Compound & Symmetry & Case & Theory & Remark & Result \\
\hline
hydrolysis of the Si–Ge bond in the SiGe cluster model Si(GeH$_3$)$_2$(OH)-GeH$_3$ by H2O in aqueous solution & - & associative reaction in pure water with 3 more waters included explicitly & ωB97M-V/SMD//B3LYP-D4 & this method missed its lab check & relative Gibbs energy of the pre-reactive complex (25 °C, separated reactants as zero) 11.9 kJ mol⁻¹; ΔG of the first intermediate (adduct) vs. separated reactants at 25 °C 83.6 kJ mol⁻¹; free energy of the hydrogen-transfer transition state TS2 with respect to the isolated reactants at 25 °C 94.1 kJ mol⁻¹; Gibbs free energy of the second intermediate (adduct) relative to the separated reactants at 25 °C 90.6 kJ mol⁻¹; ΔG(isolated reactants → TS3) at 25 °C with Si-Ge bond breaking and H transfer in TS3 93.7 kJ mol⁻¹; free energy of the third intermediate, with the bond cleaved and a new group attached to the centre, with respect to the isolated reactants at 25 °C 69.0 kJ mol⁻¹ \\
alpha-cristobalite SiO$_2$ (101) surface carrying 4.9 × 10¹⁴ single silanols/cm² & - & band of the bend of OH bonded to Si (mixed with the bend of CH bonded to two C and Ru; 2 modes per cell) at the reacting site after the step O-H* + Ru(EtCp)(dmpd) → O-Ru(EtCp)* + Hdmpd (dmpd = 2,4-dimethylpentadienyl), simulation cell of 1.6 nm² & rev-vdW-DF2 & such values missed their lab check in r2SCAN+rVV10; the product may have lower forms & intensity-weighted harmonic frequency ΣI_iω_i/ΣI_i 1042 cm^-1 \\
gas-phase reaction AlH2F → AlH2 + F & - & - & r2SCAN-D4//PBE0-D3(BJ) & not checked against measurements & ΔH$_{diss}$(298 K) of the bond 646.9 kJ mol⁻¹ \\
the reaction cyclo[CH2CH2CH2CHCHCH]* → chd* + H* on Ir(111) & - & chd: 1,3-cyclohexadiene & harmonic transition-state theory on RPBE//rev-vdW-DF2 & - & log10(k$_f$/s⁻¹) at 200 °C 6.5; log10(k$_f$/s⁻¹) at 300 °C 7.6; log10(k$_f$/s⁻¹) at 400 °C 8.4; log10(k$_{rev}$/s⁻¹) at 300 °C, per site at unit coverages 6.2 \\
cubic diamond (C) & - & $\mathrm{Cl_{C}}$, charge -1, spin 1, about C2v symmetry, nucleus: C with 4 C at 1.53 to 1.59 Å, 3.7 Å from the atom with the most spin, mean of 2 alike & HSE06 & - & principal ¹³C hyperfine coupling constant of smallest magnitude 14.6 MHz; intermediate-magnitude principal value of the ¹³C hyperfine tensor 14.7 MHz; principal ¹³C hyperfine coupling constant of largest magnitude 16.2 MHz; core spin-polarisation contribution to the ¹³C Fermi contact term 0.12 MHz \\
amorphous InGaZnO4 (cooled at 270 K/ps) & - & In atom (neighbours O at 2.06, 2.15, 2.15, 2.15 and 2.23 Å; nearest metal Zn at 3.01 Å; 2.72 Å from the defect) at interstitial H (charge 0; as H on metal; nearest metals Zn at 1.8 Å, In at 2.1 Å, In at 2.7 Å, Ga at 3.2 Å and In at 3.5 Å) & HSE06 on r2SCAN geometries & a learned potential made the glass; the structure isn't a minimum in HSE06; this form is never the stable one in HSE06 & local s spin magnetization inside the PAW sphere -0.003 electrons; spin-up minus spin-down p occupancy of the atom's PAW sphere -0.004 electrons; spin-up minus spin-down d occupation in the atom's PAW sphere -0.001 electrons \\
TiN/Al$_{0.67}$Sc$_{0.33}$N/TiN stack in short circuit ((0001)-oriented wurtzite film, Ti-terminated (111) electrodes) & - & 8 cation planes thick, ordered alloy with zigzag chains of the rarer cation, rock-salt TiN strained to fit the film, abrupt single-domain model, with 1 N added for each outermost cation at its top interface, polarized away from the top interface & PBEsol on r2SCAN+rVV10 geometries & not checked against measurements; the electrode is strained by up to 5.6%; an electrode reconstructed; includes any change in the interface's reconstruction & energy relative to the stoichiometric interface (N$_2$ reference at 0 K, uncorrected) -0.65 eV per N added \\
gaseous BCl2(NMe3)⁻ & - & in loosely held pieces, anion of: dichloro(trimethylamine)boron & ωB97M-V//ωB97X-D3(BJ) & - & lowest-energy spin multiplicity 1 \\
amorphous Al2O3 with 7.2 OH per nm² & - & HfCl4 adsorbed on a full inhibitor layer of bis(dimethylamino)dimethylsilane (bound by SiMe2(NMe2)2 + H* → SiC4H12N* + C2H7N; 1.8 per nm²), 1.11 nm² cell, gas at 10 Pa & transition-state theory on HSE06-D3(BJ)//r2SCAN+rVV10 & not checked against measurements; one patch of a glass that a learned potential made; the slab has a lower form; with estimated vibrations & log10 of the fractional coverage of physisorbed or chemisorbed intact molecules in equilibrium with the gas at 250 °C, not counting reactions -0.3 \\
amorphous Si$_3$N$_4$ with 4.3×10¹⁴ cm⁻² NH$_2$ and 4.3×10¹⁴ cm⁻² NH & - & reaction Mo(cht)(CO)3 → Mo(cht)(CO)2* + CO (Mo(cht)(CO)3 = tricarbonyl(cycloheptatriene)molybdenum) at a full inhibitor layer of acetylacetone (enol) (bound by Hacac + NH2* → C5H7O2* + NH3; 3.4 per nm²), less one molecule per cell,, supercell area of 1.16 nm² & ωB97M-V//r2SCAN+rVV10 & not checked against measurements; from a constrained structure, not a true saddle; its edge-sharing tetrahedra may be unusually reactive; one patch of a glass that a learned potential made; the slab has a lower form & transition-state energy referenced to the reactants at infinite separation 1.96 eV; ΔE‡ (from the adsorbed state) 2.82 eV; inhibitor-induced shift in transition-state energy (inhibited minus uninhibited surface, each at its best site) 1.42 eV \\
hydroxylated monoclinic-phase ZrO$_2$ (001), bridging OH site density 7.5 per nm² & - & reaction O-H* + AlMe2Cl → O-AlMeCl* + CH4 (first ligand exchange), surface supercell of 1.07 nm² & RPBE//r2SCAN+rVV10 & not checked against measurements & E$_{ads}$ of the unreacted molecule (negative = bound) -0.69 eV; energy of the separated products relative to the separated reactants -1.50 eV; reaction energy from separated reactants to separated products, best site found -2.64 eV; energy of reaction from isolated reactants to adsorbed products, before any product desorbs -1.35 eV; ΔE$_{des}$ of the gaseous product -0.15 eV \\
orthorhombic Si$_2$N$_2$O & Cmc2$_1$, #36 & $\mathrm{V_{O}}$, spin magnetic moments of 0 and 1 μB in charge states +2 and +1, respectively & HISS & one charge is never the lowest (negative U); this method missed its lab check & trap level E$_t$ − E$_v$ (+/2+) 2.29 eV; trap depth E$_c$ − E$_t$ (+/2+) 5.14 eV \\
zincblende InP & F$\bar{4}$3m, #216 & $\mathrm{H_{i}}$, charge -1, atom: P with 4 In at 2.53 to 2.56 Å, 3.0 Å from the defect & PBEsol ΔSCF on r2SCAN geometries & such values missed their lab check, which had only other elements; one k-point can split like atoms by about 0.3 eV & P 2p core-electron binding energy shift (ΔCEBE) relative to the pristine lattice -0.40 eV \\
HBr adsorbed on bare monoclinic HfO2(-111) & - & coverage 0.76 per nm², intact & r2SCAN+rVV10 & at best metastable, as a reacted form is lower in r2SCAN+rVV10 & net QTAIM charge of the adsorbate 0.04 e; VL shift upon adsorption -0.33 eV \\
gaseous C2H3F & - & name: fluoroethylene & CCSD(T)//ωB97X-D3(BJ) & - & VIE 10.68 eV; IP_ad 10.30 eV \\
cubic TaN & Fm$\bar{3}$m, #225 & pure shear stress on the (001) plane in the [110] direction & r²SCAN & in r2SCAN the structure is unstable, or nearly so, even before it's strained & true stress in shear at 1.4% strain 0.63 GPa; true stress in shear at 3.5% strain 1.67 GPa; true stress in shear at 7% strain 3.91 GPa; true stress in shear at 10.5% strain 5.72 GPa; true stress in shear at 14% strain 7.31 GPa; true stress in shear at 15.8% strain 7.64 GPa \\